| compound | symmetry | case | method | result |
|---|---|---|---|---|
| wolframite InNbO4 | - | interstitial O (O_i) | HSE06 hybrid DFT | (+2/+1) CTL above the VBM 1.12 eV; (+2/+1) CTL below the CBM 3.75 eV; (+1/0) CTL above the VBM 1.28 eV; (+1/0) CTL below the CBM 3.59 eV; (0/-2) CTL above the VBM 2.88 eV; (0/-2) CTL below the CBM 2.00 eV |
| (100)-oriented Bi2Ti4O11 surface | C2/c, monoclinic | half a layer of BiO termination above half a layer of O, half a layer of O, half a layer of BiO and Ti, from the bulk band edges | r2SCAN meta-GGA | ionisation energy 6.39 eV |